According to DD-PBE0 on HSE06 geometries, Mo on Sn's site in rutile SnO2 (space group P42/mnm) (charge 0, spin 1, about C2h symmetry, nucleus: Mo with 6 O at 2.01 to 2.06 Å, part of the defect and with the most spin) (remark: transition-metal guests' couplings missed their lab check; the orbital term is left out, and may be large) has an A$_{iso}$(⁹⁵Mo) of 81.0 MHz and a molybdenum-95 axial hyperfine coupling b (A∥ = a + 2b) of -14.4 MHz.